DFT-PBEsol gives the (110) surface of La2IrPd (Fm-3m) (10.1 Å film) (remark: doubtful) a density of states within about 0.2 eV of the Fermi energy of 0.602 states/eV per atom.
hybrid DFT (HSE06) gives Cd substituting for Lu in M'-LuTaO4 (P2/c) (1 in 4) (remark: doubtful: it includes the strain energy of another functional's geometry) an energy of substitution of 9.38 eV.
DFT (r2SCAN) gives Ag substituting for Pt in Cs3PtH5 (P4/mbm) (1 in 4) an energy of substitution of 3.10 eV.
DFT (r2SCAN) gives a neutral P vacancy (4-fold site) in Y2Cu2P3 (P-1) (28-atom cell, from the pure elements) a defect formation energy of 3.26 eV.